First-principles data

| formula | system | method | remark | (0/2−) level's depth below the conduction band minimum [eV] | (0/2−) level relative to the valence band maximum [eV] |
|---|---|---|---|---|---|
| a-InGaZnO₄:O_i | site giving a peroxo group in the 0 state, bound through one O to two In at 2.16 and 2.40 Å and through the other to Ga at 1.86 Å and In at 2.24 Å | HISS | a learned potential made the glass; not checked against measurements, and a related check on crystals missed; one site in one model | 1.74 | 1.53 |